First-principles data

Q: What does MACE-MPA-0 (machine-learned potential) give for the neutral hafnium vacancy in a sheet of HfTaS2Te2 (36-atom supercell, referenced to the pure elements)?
A: The E_form is 3.46 eV.

Q: What does PBEsol give for L11 PtCu [R-3m]?
A: The a-axis lattice constant is 2.697 Å, the c-axis length is 12.76 Å, the density is 16.02 g/cm^3, the average distance from each atom to its closest neighbor is 2.636 Å and the separation of the closest pair of atoms is 2.636 Å.
In the lab, PtCu (R-3m) shows a = 2.7, c = 12.9 Å (L1_1 (rhombohedral, ordered)). In the lab, PtCu (hongshiite, R-3m) shows a density of 15.75 g/cm³.

Task: estimate the vdW-DF2 result for Sn3PbSe2S2 [P4/mmm].
Answer: compression modulus 43 GPa

Q: What does BLYP give for the (010) surface of Ta2NbCN2 [Amm2] (9.1 Å film)?
A: The DOS near EF (about ±0.2 eV) is 0.506 states/eV per atom.

Q: What does PBE give for the neutral gallium vacancy in YScGaN3 [P3m1] ((0001) biaxial strain ε = -3%, 24-atom cell, relative to the pure elements)?
A: The E_form is 5.65 eV.

Task: estimate the r2SCAN result for MgS2 [R-3m].
Answer: cell volume per atom 20.5 A^3/atom

Task: estimate the r²SCAN+rVV10 result for a neutral Ge vacancy (site 2 of 2) in Ge2InSbTe5 [P3m1] (36-atom cell, from the pure elements).
Answer: E_form 0.63 eV

Task: estimate the PBE+rVV10L result for substitutional tantalum on the titanium site in Ti2AuCuSi4 [P-4m2] (1 of 8 replaced) (remark: doubtful: it includes the strain energy of another functional's geometry).
Answer: substitution energy 0.31 eV

Task: estimate the PBE+D3 result for a 2D slab of InGaSSe [R3m] (3-layer-thick film) (remark: doubtful).
Answer: EA 3.92 eV

Task: estimate the MACE-MPA-0 (machine-learned potential) result for Ge4TeS3 [R3m].
Answer: C44 5.73 GPa, highest Γ-point phonon frequency of the simulation cell 268.5 1/cm, Poisson's ratio from the Hill-averaged bulk and shear moduli 0.288, isotropic aggregate VP 2.545 km s⁻¹, polycrystalline transverse sound velocity 1.389 km s⁻¹ and elastic-constant Debye temperature TD 156.8 K

Q: What does LDA give for the (001) surface of Cu5Zn2 [C2/m] (5.8 Å film) (remark: doubtful: it includes the strain energy of another functional's geometry)?
A: The surface energy γ is 2.33 J/m^2.

Task: estimate the PBE result for the (001) surface of monoclinic zirconium oxide [P2_1/c] (film thickness 10.6 Å).
Answer: EA 3.18 eV
In the lab, ZrO2 (phase not stated) shows an electron affinity of 2.5 eV.

Task: estimate the PBEsol result for the (10-10) surface of hcp strontium [P6_3/mmc] (film thickness 7.2 Å).
Answer: surface energy γ 0.40 J/m^2

Task: estimate the PBEsol result for Au6SbAsS6 [R3].
Answer: formation energy -0.09 eV per atom

Q: What does PBEsol give for HfNbN2 [P-6m2]?
A: The DOS near EF (about ±0.2 eV) is 0.347 states/eV per atom and the mean Fermi velocity ⟨vF⟩ is 4.553 10⁵ m/s.

Q: What does PBE give for In3GaN4 [P-43m]?
A: The density is 6.548 g/cm^3, the average distance from each atom to its closest neighbor is 2.067 Å, the a-axis lattice constant is 4.922 Å, the In–neighbour distance averaged over the 4 closest atoms is 2.178 Å and the Ga–neighbour distance averaged over the 4 closest atoms is 2.001 Å.